Task: estimate the DFT-r2SCAN result for chalcopyrite CuInS2 (space group I-42d).
Answer: mean Bader effective charge QB of Cu 0.53 e, mean Bader effective charge QB of In 1.30 e and mean Bader effective charge QB of S -0.92 e

Q: What does r2SCAN+SOC give for GeSi7O16 (space group P3121)?
A: The VB spin splitting is 0.00 meV and the conduction-band spin splitting is 0.00 meV.